Calculated properties

When LiCu2VSe2S2 [P2] is calculated with LDA (remark: doubtful), the mean electronic relative permittivity is 6.595 and the long-wavelength refractive index (mean over directions) is 2.568.